{"formula": "SrLaBiZrO6", "sg": "R3, rhombohedral", "xc": "DFT-HSE06", "formation energy from the elements [eV per atom]": -2.9}
{"formula": "Mg8SeTe7", "sg": "Fmm2, orthorhombic", "case": "-1.5% isotropic strain within the (100) plane", "xc": "r2SCAN+D3(BJ)", "calculated band gap [eV]": 2.9}